{"formula": "Zn2Hg2OF6", "sg": "Fd-3m", "xc": "DFT-r2SCAN", "highest infrared-active longitudinal optical mode frequency [1/cm]": 473}
{"formula": "NaClO4·H2O", "sg": "C2/c", "xc": "DFT-r2SCAN", "highest infrared-active longitudinal optical mode frequency [1/cm]": 3759}
{"formula": "MoSmBa2O6", "sg": "P-1", "xc": "r²SCAN+U and HSE06", "highest infrared-active longitudinal optical mode frequency [1/cm]": 740}
{"formula": "ZnSeO3·H2O", "sg": "P2_1/c", "xc": "r²SCAN and r²SCAN+rVV10", "highest infrared-active longitudinal optical mode frequency [1/cm]": 3575}
{"formula": "PdNi6O8", "sg": "Fm-3m", "xc": "r²SCAN+U and HSE06", "highest infrared-active longitudinal optical mode frequency [1/cm]": 643}
{"formula": "GeTe2 (germanium ditelluride)", "sg": "I-42d", "xc": "r²SCAN and r²SCAN+rVV10", "highest infrared-active longitudinal optical mode frequency [1/cm]": 242}
{"formula": "YBa3Sb3", "sg": "C2/c", "xc": "r²SCAN and r²SCAN+rVV10", "highest infrared-active longitudinal optical mode frequency [1/cm]": 178}
{"formula": "melilite-type Be2Sm2GeO7", "xc": "DFT-r2SCAN", "highest infrared-active longitudinal optical mode frequency [1/cm]": 1014}
{"formula": "Fe3MnO5", "sg": "Cmcm", "xc": "r²SCAN+U and HSE06", "highest infrared-active longitudinal optical mode frequency [1/cm]": 647}
{"formula": "ordered Ba0.5Sr0.5MoO4", "sg": "I-4m2", "xc": "DFT-r2SCAN", "highest infrared-active longitudinal optical mode frequency [1/cm]": 933}
{"formula": "Li8SiO6 (octalithium silicate)", "sg": "P6_3cm", "xc": "DFT-r2SCAN", "highest infrared-active longitudinal optical mode frequency [1/cm]": 991}
{"formula": "YWO4", "sg": "C2", "xc": "r²SCAN+U and HSE06", "highest infrared-active longitudinal optical mode frequency [1/cm]": 857}
{"formula": "WRh2Ba3O9", "sg": "P6_3/mmc", "xc": "DFT-r2SCAN", "highest infrared-active longitudinal optical mode frequency [1/cm]": 754}
{"formula": "ScAgBaSeS2", "sg": "Cmcm", "xc": "DFT-r2SCAN", "highest infrared-active longitudinal optical mode frequency [1/cm]": 309}
{"formula": "GaAuS2", "sg": "Cc", "xc": "DFT-r2SCAN", "highest infrared-active longitudinal optical mode frequency [1/cm]": 401}
{"formula": "CdCN3H6I3", "sg": "Cc", "xc": "r²SCAN and r²SCAN+rVV10", "highest infrared-active longitudinal optical mode frequency [1/cm]": 3642}
{"formula": "Mn2GdO5", "sg": "Pbam", "xc": "r²SCAN+U and HSE06", "highest infrared-active longitudinal optical mode frequency [1/cm]": 725}
{"formula": "Sr3SbP", "sg": "Pnma", "xc": "r²SCAN and r²SCAN+rVV10", "highest infrared-active longitudinal optical mode frequency [1/cm]": 283}
{"formula": "GeMoO4", "sg": "I41md", "xc": "r²SCAN+U and HSE06", "highest infrared-active longitudinal optical mode frequency [1/cm]": 769}
{"formula": "MnLaBaN4", "sg": "P2_1/m", "xc": "DFT-r2SCAN", "highest infrared-active longitudinal optical mode frequency [1/cm]": 904}
{"formula": "SrTeSe2", "sg": "Pmn2_1", "xc": "r²SCAN and r²SCAN+rVV10", "highest infrared-active longitudinal optical mode frequency [1/cm]": 210}
{"formula": "MgEuH4", "sg": "Cmc2_1", "xc": "r²SCAN and HSE06", "highest infrared-active longitudinal optical mode frequency [1/cm]": 1436}
{"formula": "olivine lithium manganese arsenate", "xc": "r²SCAN+U and HSE06", "highest infrared-active longitudinal optical mode frequency [1/cm]": 901}
{"formula": "CdZn4Se5", "sg": "R3m", "xc": "DFT-r2SCAN", "highest infrared-active longitudinal optical mode frequency [1/cm]": 245}